First-principles data

CH3I surface species on a RuAl(100) slab with aluminum termination was studied in rev-vdW-DF2, where its nearest surface Al distance from adsorbate I equals 2.93 Å, its C–H bond distance in the adsorbate equals 1.09 Å and its C–I bond distance in the adsorbate equals 2.19 Å.
EtI adsorbed on amorphous Al2O3 with 7.2 OH per nm² (undissociated, 0.90 molecules/nm²) was studied in r2SCAN+rVV10 (remark: one small patch, and a learned potential made the glass; the surface is metastable, as it has a lower form), where its minimum I-Al distance between adsorbate I and surface Al equals 3.19 Å, its largest change in I-C bond length on adsorption equals 0.017 Å, its largest adsorption-induced change in C-C bond length equals -0.002 Å and its largest change in C-H bond length on adsorption equals 0.002 Å.